First-principles data

Hf2PdH2 in I4/mmm, No. 139, biaxially strained by -1.5% in the (001) plane / DFT (PBE) / atomic volume 12 Å³ per atom
Co4TiAl3 in Im-3m, No. 229 / PET-OMat-S (machine-learned potential) / B0 172 GPa
HgZnS2 in P63mc, No. 186 / r2SCAN meta-GGA / polycrystalline shear modulus in the Voigt-Reuss-Hill approximation 22.35 GPa / polycrystalline Young's modulus (Hill) 60.23 GPa / C11 90.68 GPa / C12 50.31 GPa / C13 47.85 GPa
HfZr3O8 in P1, No. 1, [001] axis strained by +3%, remaining dimensions unchanged / DFT (PBE) / elastic strain energy 8.832 meV atom⁻¹ / uniaxial stress σ (positive in tension) 8.213 GPa
ZrPtSi in P4222 / r2SCAN meta-GGA / calculated bandgap 0.0 eV
HfZr2GeO8 in Pmm2, No. 25 / DFT (PBE) / atomic volume 11 Å³ per atom
Sn2Pb3CGe4 in R3m, No. 160 / DFT (PBE) / calculated bandgap 0.0 eV
GaN, biaxially strained by +3% in the (0001) plane / GLLB-SC / directionally averaged hole effective mass (harmonic mean) 0.600 m₀ [experimental value: unstrained GaN (P63mc): hole mass = 0.6 m_e (300 K)]